Task: estimate the optPBE-vdW result for a Nb_Ti center in B2 RuTi (Pm3̄m, No. 221) (substitution level 1/16).
Answer: density of states within about 0.4 eV of the Fermi energy 0.394 states/eV per atom

Q: What does r²SCAN give for Si substituting for Al in SrGa3Al4 (P4/mmm) (1 in 16)?
A: The density of states within about 0.4 eV of the Fermi energy is 0.248 states/eV per atom.

Task: estimate the HSE12 result for a V_La (q = 0) center in Cu₄LaRh₂ (I4/mmm, No. 139) (cell size N_atoms = 28) (remark: doubtful: the cells may be in different spin or electronic states, so their differences needn't come from the stated change).
Answer: density of states within about 0.4 eV of the Fermi energy 0.392 states/eV per atom

Task: estimate the MGGAC result for a Fe_Ni center (next to 1 Co, 1 Ge, 7 Ni and 4 Si) in CoGe₂Ni₇Si₂ (Pm, No. 6) (substitution level 1/14).
Answer: density of states within about 0.4 eV of the Fermi energy 0.536 states/eV per atom

Measurements on YMn2Ge2 (I4/mmm) find an ordered moment of 2.95 μB (for Mn).
Task: estimate the PBEsol result for YMn2Ge2 (I4/mmm).
Answer: density of states within about 0.4 eV of the Fermi energy 0.590 states/eV per atom, spin polarization around the Fermi energy -14.53 % and maximum site-projected spin moment 2.013 μB

Task: estimate the r²SCAN result for a B_C center in CInSc₃ (R3̄m, No. 166) (substitution level 1/7).
Answer: density of states within about 0.4 eV of the Fermi energy 0.414 states/eV per atom

Q: What does PBEsol give for ordered Ba₀.₅Sr₁.₅Pt₄GeSb₃ (Fmm2, No. 42)?
A: The density of states within about 0.4 eV of the Fermi energy is 0.480 states/eV per atom.

Task: estimate the HSE12 result for a V_Ti (q = 0) center (next to 8 Ti and 6 W) in TiW (Pmmn, No. 59) (cell size N_atoms = 32).
Answer: density of states within about 0.4 eV of the Fermi energy 0.673 states/eV per atom

Q: What does r²SCAN-L give for Bi₂Mg₁₀NiRh₇ (Imm2, No. 44) (middle impurity pair)?
A: The density of states within about 0.4 eV of the Fermi energy is 0.488 states/eV per atom.

Q: What does optPBE-vdW give for Cu₃NiPt₂ (I4₁/amd, No. 141)?
A: The density of states within about 0.4 eV of the Fermi energy is 0.907 states/eV per atom.

Q: What does r²SCAN+D3(BJ)-ATM give for a Br_S center in SSe₇Sn₃Ta (P3m1, No. 156) (substitution level 1/4)?
A: The density of states within about 0.4 eV of the Fermi energy is 0.266 states/eV per atom.

Task: estimate the PBEsol result for a V_Ru (q = 0) center (site 2 of 3) in CoCu₃Ru₃Ti₅ (P4mm, No. 99) (cell size N_atoms = 48).
Answer: density of states within about 0.4 eV of the Fermi energy 0.919 states/eV per atom, spin polarization around the Fermi energy -4.76 %, total spin moment per cell 1.52 μB and maximum site-projected spin moment 0.880 μB

Q: What does LDA give for Pd substituting for Ni in HfPtNi4 (F-43m) (1 in 16)?
A: The density of states within about 0.4 eV of the Fermi energy is 1.129 states/eV per atom.

Task: estimate the SOGGA11 result for Hf substituting for Ca (site 1 of 3) in Ca5Y3S8 (R-3m) (1 in 10).
Answer: density of states within about 0.4 eV of the Fermi energy 0.340 states/eV per atom

Task: estimate the HSE06 result for a Fe_Co center in CoPt₃ (P6̄m2, No. 187) (substitution level 1/9).
Answer: density of states within about 0.4 eV of the Fermi energy 0.510 states/eV per atom, spin polarization around the Fermi energy -16.86 %, total spin moment per cell 28.96 μB and maximum site-projected spin moment 3.691 μB

Task: estimate the r²SCAN result for Nb substituting for V in VRuPtNi (Pmmm) (1 in 8).
Answer: density of states within about 0.4 eV of the Fermi energy 0.872 states/eV per atom

Task: estimate the AM05 result for a neutral H interstitial in MgAg14Al (Amm2) (32-atom cell).
Answer: density of states within about 0.4 eV of the Fermi energy 0.287 states/eV per atom

Q: What does HSE06 give for a Bi_Mo center in A15 trimolybdenum silicide (Pm3̄n, No. 223) (substitution level 1/24)?
A: The density of states within about 0.4 eV of the Fermi energy is 0.414 states/eV per atom.

Task: estimate the LDA result for a Si_As center in NiAs-type aluminium arsenide (P6₃/mmc, No. 194) (substitution level 1/36).
Answer: density of states within about 0.4 eV of the Fermi energy 0.257 states/eV per atom

Q: What does PBEsol give for a Zn_Ga center in CuGaNiPd (I4̄m2, No. 119) (substitution level 1/8)?
A: The density of states within about 0.4 eV of the Fermi energy is 0.351 states/eV per atom.

Task: estimate the HSE12s result for Ir₃Ru₇ (P6̄m2, No. 187).
Answer: density of states within about 0.4 eV of the Fermi energy 0.691 states/eV per atom

Q: What does optB88-vdW give for a V_C (q = 0) center (next to 6 Nb) in ordered Ta₀.₅Nb₀.₅C (R3̄m, No. 166) (cell size N_atoms = 32)?
A: The density of states within about 0.4 eV of the Fermi energy is 0.355 states/eV per atom.

Q: What does HSE06 give for a V_O (q = 0) center in Ba₂MgOSr (P4/mmm, No. 123) (cell size N_atoms = 30)?
A: The density of states within about 0.4 eV of the Fermi energy is 0.719 states/eV per atom.

Task: estimate the LDA result for a Sr_Ca center in Ca₂In₈Sn (Cmmm, No. 65) (substitution level 1/6).
Answer: density of states within about 0.4 eV of the Fermi energy 0.504 states/eV per atom